{"formula": "short-circuited Cu(111)/ZrO2(001)/Cu(111) capacitor with a polar Pca2_1 film", "case": "8 cation planes thick, fcc Cu strained to fit the film, abrupt single-domain model, polarization counted from cubic fluorite, planes counted from the interface that the polarization points away from", "xc": "r2SCAN+rVV10", "remark": "not checked against measurements", "g(EF) for cation layer 1 [per eV per cation]": 0.034, "g(EF) for cation layer 2 [per eV per cation]": 0.0018, "g(EF) for cation layer 3 [per eV per cation]": 0.00012, "g(EF) for cation layer 4 [per eV per cation]": 1.1e-05, "g(EF) for cation layer 5 [per eV per cation]": 3.7e-05, "g(EF) for cation layer 6 [per eV per cation]": 0.00052}